DFT results

formula; space group; case; theory; remark; result
amorphous InGaZnO4 (cooled at 270 K/ps); -; "O atom (bonded to 1 In, 1 Ga and 1 Zn; to 2 In, 1 Ga and 1 Zn without the defect; 3.84 Å from the defect) at an O vacancy holding two H (charge 0; as two H on metals; the missing O was bonded to 2 Ga and 1 Zn; nearest metals Zn at 1.8 Å, Ga at 2.0 Å, Ga at 2.2 Å, In at 3.6 Å and Zn at 3.7 Å)"; DFT-r2SCAN; "not checked against measurements; a learned potential made the glass; includes a lasting rearrangement of the glass; with the core hole its sign may differ"; "initial-state O 1s binding-energy shift (relative to its element's mean in the defect-free film) 0.12 eV; initial-state O 1s binding-energy shift (relative to the same atom without the defect) 0.02 eV"
amorphous SiO₂ terminated with free OH groups at 1.4 per nm²; -; etch step (*O)3SiF + HF(g) + H2O(g) → (*O)2SiF2 + *OH + H2O(g) (HF breaking the Si-O back bond, with H2O as the proton's relay), at the Si atom initially bonded to one F (1.58 Å) and three O (1.62, 1.64, 1.66 Å), 1.66 Å bond cleaved, 1.45 nm² surface cell; transition-state theory on r2SCAN+rVV10; "this method missed its lab check on barriers; a lower adsorbed state, with the proton already passed, may exist; one patch of a glass that a learned potential made; one site of one small amorphous model; the surface is metastable, as it has a lower form"; "log10 of the rate constant of crossing the barrier in s⁻¹ (from the adsorbed state, 25 °C) 6.2; log10 of the rate constant of crossing the barrier in s⁻¹ (from the adsorbed state, 250 °C) 8.7; log10 of the rate constant of crossing the barrier in s⁻¹ (from the adsorbed state, 600 °C) 10.0"
pair of neutral B and Rh atoms in vacuum; -; spin-polarized (unrestricted), lowest state found; scalar-relativistic r2SCAN; -; "expectation value of S² (0.9 Å apart) 0.00; expectation value of S² (1 Å apart) 0.00; expectation value of S² (1.1 Å apart) 0.00; expectation value of S² (1.2 Å apart) 0.00; expectation value of S² (1.3 Å apart) 0.00; expectation value of S² (1.4 Å apart) 0.00"
initially bare amorphous Al₂O₃ slab with 0.9 O/nm² removed and 2 F added in place of each; -; reaction O(surface) + 2 HF(g) → 2 F(surface) + H2O(g), simulation cell with a 1.11 nm² cross-section parallel to the surface; RPBE//r2SCAN+rVV10; "not checked against measurements; a rebuilt layer, which a real surface needn't reach; one patch of a glass that a learned potential made; the slab may be too thin"; mean reaction energy (from zero up to this coverage) -2.41 eV
the gas-phase dissociation SnCl3(NH2) → SnCl2(NH2) + Cl; -; -; r2SCAN-D4//ωB97X-D3(BJ); not checked against measurements; bond dissociation energy at 0 K 3.47 eV
amorphous phase of In-Ga-Zn-O with 1:3:6 cation stoichiometry; -; "Ga atom (bonded to 4 O; 3.80 Å from the defect) at an O vacancy (charge +2; the missing O was bonded to 1 Ga and 3 Zn; nearest metals Zn at 2.0 Å, Zn at 2.5 Å, Zn at 2.7 Å, Ga at 2.8 Å and Ga at 3.1 Å)"; LAK on r2SCAN geometries; "such values missed their lab check; a learned potential made the glass; includes a lasting rearrangement of the glass"; quadrupole coupling C_Q of ⁷¹Ga -15.0 MHz
Ta4N5; I4/m; Cu migration by the interstitial mechanism; DFT-r2SCAN; -; "Bader charge of Cu (in the lowest state) 0.71 e; magnetic moment of Cu (in the lowest state) 0.0 μB; relaxation volume (in the lowest state) 4.8 Å³; shortest Cu-N distance (in the lowest state) 2.12 Å"
a-HfO₂ with a surface OH coverage of 6.7 per nm²; -; "reaction HfCl4 → HfCl3* + Cl* at a full inhibitor layer of butylphosphonic acid (bound by BuPO3H2 + OH* → PC4H10O3* + H2O; 3.3 per nm²), cell footprint 1.19 nm²"; r2SCAN+rVV10; "not checked against measurements; a lower path may exist; one patch of a glass that a learned potential made; the top may be a constrained point on the way into the layer"; "transition-state energy (relative to the separated reactants) -0.32 eV; shift of the transition-state energy by the inhibitor (inhibited less uninhibited surface, each at its best site) 1.95 eV"
clean Si(001)-(2×1); -; "reaction AsH3(g) → AsH2* + H* (dissociative adsorption; AsH2 goes to the Si atom and H to the C atom) at the two atoms of one dimer (bare Si and bare C), cell cross-section 2.36 nm² parallel to the surface"; HSE06-D3(BJ)//r2SCAN+rVV10; not checked against measurements; "adsorption energy before reaction (negative if bound) -0.93 eV; reaction energy (from the separated reactants to the product) -2.79 eV"
a C vacancy near the interface of SiO2 on 4H-SiC(11-20); -; 6.8 Å into the 4H-SiC from interface 2, at a site bonded to 4 Si; DFT-HSE06; "one site in one model; this method missed its lab check"; "effective correlation energy U (charge +1) 0.05 eV; effective correlation energy U (charge 0) 1.19 eV; effective correlation energy U (charge -1) -0.09 eV"
bare tungsten(110); -; "tetrakis(dimethylamido)hafnium adsorbed on a full inhibitor layer of trimethoxy(propyl)silane (bound by Si(nPr)(OMe)3 → SiC5H13O2* + CH2O* + ½ H2; 2.0 per nm²), less one molecule per cell,, cell footprint 1.48 nm²"; r2SCAN+rVV10; the reference layer relaxed to a lower form; "shortest distance from the molecule's N to the surface's W 2.31 Å; shortest distance from the molecule's Hf to an inhibitor's O 2.30 Å; height of the precursor's Hf above the undisturbed layer's top heavy atom -1.4 Å; net Bader charge of the adsorbed molecule -0.02 e"
amorphous phase of In-Ga-Zn-O with 1:3:2 cation stoichiometry; -; "Ga atom (bonded to 4 O; 3.04 Å from the defect) at an O vacancy holding one H (charge +1; as H on metal; the missing O was bonded to 1 Ga and 3 Zn; nearest metals Ga at 1.7 Å, Zn at 2.1 Å, Zn at 2.1 Å, Zn at 2.3 Å and Ga at 3.0 Å)"; DFT-r2SCAN; "such values missed their lab check; a learned potential made the glass"; "quadrupole coupling C_Q of ⁷¹Ga 15.6 MHz; field-gradient asymmetry η 0.27"
gaseous Ru(EtCp); -; name: (ethylcyclopentadienyl)ruthenium; ωB97M-V//ωB97X-D3(BJ); -; ground-state spin multiplicity 2
subsurface interstitial S under the Si-terminated tetragonal MoSi2(112) surface; -; 1.2 S atoms/nm², most stable site 2.15 to 4.3 Å deep; r2SCAN+rVV10 on rescaled rev-vdW-DF2 geometries; "the same calculation in rev-vdW-DF2 missed its lab check on pure metals; metastable, as a structure with a displaced host atom lies over 1 eV lower"; "absorption energy (S taken from gaseous H2S minus H2, negative if exothermic) 5.73 eV; energy relative to S on the surface 7.06 eV"
Mg_Al defect 2.5 Å beneath the Al/Sc-terminated (111) surface of Al₃Sc; -; -; r2SCAN+rVV10 on rescaled rev-vdW-DF2 geometries; the same calculation in rev-vdW-DF2 missed its lab check on pure metals; "substitution energy (Mg taken from solid Mg, Al returned to solid Al) 0.69 eV; segregation energy (from the like site 4.9 Å deep, negative if this site is favored) 0.06 eV"
bare Cu(111); -; "reaction Hf(NMe2)4 → Hf(NMe2)3* + NMe2* (Hf(NMe2)4 = tetrakis(dimethylamido)hafnium) at a full inhibitor layer of butanethiol (bound by BuSH → C4H9S* + ½ H2; 6.1 per nm²), 1.48 nm² cell"; r2SCAN+rVV10; "not checked against measurements; a surface atom is drawn up, over an unknown barrier; from a constrained structure, not a true saddle; its electronic state is in doubt"; "transition-state energy (relative to the separated reactants) 3.71 eV; activation barrier (from the adsorbed state) 4.19 eV"
gas-phase dissociative ionization e⁻ + 1,3-C4H6 → CH2CHCHCH⁺ (rearranged) + H + 2 e⁻; -; parent molecule: 1,3-butadiene; PBE0-D3(BJ)//ωB97X-D3(BJ); -; thermochemical threshold energy at 0 K 11.62 eV
zinc-blende boron nitride; -; P in an interstitial position, charge state +3, free-carrier scattering neglected; HSE06 (partly with r2SCAN force constants) + T-matrix and Boltzmann transport; "the same calculation in r2SCAN missed its lab check on dopants that give free carriers; the defect's scattering is probably a little low; from a small supercell, whose images affect the defect strongly"; "lattice thermal conductivity at 300 K (1e17 defects/cm³) 901 W/(m K); lattice thermal conductivity at 300 K (1e18 defects/cm³) 870 W/(m K); lattice thermal conductivity at 300 K (1e19 defects/cm³) 682 W/(m K); lattice thermal conductivity at 300 K (1e20 defects/cm³) 327 W/(m K); lattice thermal conductivity at 300 K (1e21 defects/cm³) 119 W/(m K)"
hafnon (hafnium silicate); -; Zn on the Hf site, most stable geometry for each charge state; DFT-r2SCAN; not checked against measurements; "transition level above valence band (0/-2) 0.28 eV; pressure coefficient of the transition level's height above the valence band (0/-2) 1 meV/GPa; pressure coefficient of the transition level's depth below the conduction band (0/-2) 24 meV/GPa"
TaC; Fm-3m; randomly placed F atoms on C sites, 2.9 per 100 lattice sites, or 6% of the C sites; LDA on PBEsol geometries; -; density of states at the Fermi level 0.31 states/(eV atom)
polar orthorhombic (Pca21) Hf0.5Zr0.5O2 with Zn on 3.12% of the cation sites and compensating vacancies on 1.56% of the O sites; -; stress-free, one quasi-random Zr16Hf15ZnO63 cell, uniform polarization reversal with the polar and spacer layers swapping roles; DFT-PBEsol; "not checked against measurements; another path to the same state is lower"; switching barrier 100.4 meV per formula unit
gaseous IrHCl3⁻; -; singlet, anion of: trichlorohydridoiridium; B2GP-PLYP-D3(BJ)//ωB97X-D3(BJ); -; electronic energy of the triplet relative to the singlet 0.29 eV
ligand substitution in aqueous medium ([Ti(OH)₄(H₂O)₂] + C₃H₆O₃ ⇄ [Ti(C₃H₄O₃)(OH)₂(H₂O)₂] + 2 H₂O); -; ligand, in any protonation state: L-lactate; DLPNO-CCSD(T)/CBS//B3LYP-D4 plus ωB97M-V/SMD solvation with no outer waters; not checked against measurements, and ωB97M-V/SMD's mean absolute error on binding constants is 8.1 log units; log10 of the equilibrium constant at 25 °C 10.6
Al₃Li; Pm3̄m; Li-site vacancy; RPBE + defect scattering theory; not checked against measurements; residual resistivity in the dilute limit 0.279 μΩ cm per at.%